r2SCAN predicts that a neutral Mo vacancy in ZrMoGe (space group Pnma) (Mo-rich) has a formation energy before relaxation of 1.93 eV and a variation of the total magnetic moment of 0.0 μB.
r2SCAN predicts that a neutral O vacancy in pyrochlore Lu2Ti2O7 (space group Fd-3m) (site 48f at 0.42 0.12 0.12, O-rich) has a formation energy before relaxation of 6.18 eV and a variation of the total magnetic moment of 2 μB.
r2SCAN gives the neutral Mg vacancy (V_Mg) in MgAg2In (space group #225) (Mg-rich limit) a formation energy before relaxation of 0.94 eV and a variation of the total magnetic moment of 0.0 μB.
r2SCAN+rVV10 predicts that a neutral In vacancy in Bi2In4S9 (space group P21/m) (site 2e at 0.14 0.25 0.68, In-rich) has a formation energy before relaxation of 5.98 eV and a variation of the total magnetic moment of 1 μB.
r2SCAN+rVV10 predicts that the neutral Fe vacancy (V_Fe) in mackinawite (FeS) (Fe-rich limit) has a formation energy before relaxation of 0.90 eV.
r2SCAN predicts that the neutral B vacancy (V_B) in MgB7 (space group #74) (B-rich environment, lattice site 8h, frac. coords 0 0.08 0.18) has a formation energy before relaxation of 4.40 eV and a variation of the total magnetic moment of 1 μB.
r2SCAN predicts that the neutral O vacancy (V_O) in Ca3SbO6 (space group #148) (18f site at (0.03, 0.19, 0.4), O-rich conditions) has a formation energy before relaxation of 1.42 eV and a variation of the total magnetic moment of -2 μB.
r2SCAN predicts that the neutral Rh vacancy (V_Rh) in CsRh5S8 (space group #12) (4i site at (0.16, 0, 0.47), Rh-rich conditions) has a formation energy before relaxation of 3.40 eV and a variation of the total magnetic moment of 1.2 μB.
r2SCAN gives the neutral Rh vacancy (V_Rh) in CaRh2Si2 (space group #139) (Rh-rich limit) a formation energy before relaxation of 3.32 eV and a variation of the total magnetic moment of 0.0 μB.
r2SCAN+rVV10 gives the neutral O vacancy (V_O) in SrSn2O3 (space group #54) (8f site at (0.07, 0.16, 0.95), O-rich conditions) a formation energy before relaxation of 4.92 eV and a variation of the total magnetic moment of 0.0 μB.
r2SCAN gives the neutral Pt vacancy (V_Pt) in CrB-type ZrPt (Pt-rich limit) a formation energy before relaxation of 3.69 eV and a variation of the total magnetic moment of 0.0 μB.
r2SCAN predicts that the neutral Sr vacancy (V_Sr) in Ba2Sr13 (space group #2) (Wyckoff 1a, (x, y, z) = (0, 0, 0), Sr-rich chemical potentials) has a formation energy before relaxation of 1.06 eV.